Simulation summary

* glassy ZnSnO₃, Coᵢ defect, mean over sites: r²SCAN (remark: the same calculation in HSE06 failed its lab check; a learned potential made the glass) (3+/4+) thermodynamic transition level above the valence band edge -0.35 eV, (2+/3+) thermodynamic transition level above the valence band edge 0.55 eV
* amorphous Nb2O5, Co on Nb's site, mean over sites: HSE (remark: this method failed its lab check; a learned potential made the glass; the carrier often lies away from the defect) (4-/3-) thermodynamic transition level above the valence band edge 4.23 eV, (4-/3-) thermodynamic transition level below the conduction band edge 0.08 eV
* Bi₄Ni₄Hf₃ (I4̄2m), O_Bi defect, site 4c at 0 0.5 0: HSE (-/0) thermodynamic transition level above the valence band edge 0.39 eV, (-/0) thermodynamic transition level below the conduction band edge 0.17 eV
* rhombohedral perovskite lanthanum aluminium oxide, Hf_Al-F_O associate: PBE0 (+/2+) thermodynamic transition level above the valence band edge 5.72 eV
* rhombohedral BiAlO3 (R3c), Al vacancy: r²SCAN with HSE06 band edges (3-/+) thermodynamic transition level above the valence band edge 0.96 eV, (3-/+) thermodynamic transition level below the conduction band edge 3.18 eV
* wurtzite aluminium antimonide, V_Sb defect: DD-RSH-CAM (remark: further charges may be stable) (-/+) thermodynamic transition level above the valence band edge 0.65 eV, (-/+) thermodynamic transition level below the conduction band edge 1.05 eV
* A-lanthanum sesquioxide, Ir_La defect: DD-RSH-CAM (2-/-) thermodynamic transition level above the valence band edge 3.92 eV, (2-/-) thermodynamic transition level below the conduction band edge 2.37 eV
* orthorhombic ZnSb (Pbca), Te on Sb's site: HSE (-/+) thermodynamic transition level above the valence band edge 0.35 eV, (-/+) thermodynamic transition level below the conduction band edge 0.27 eV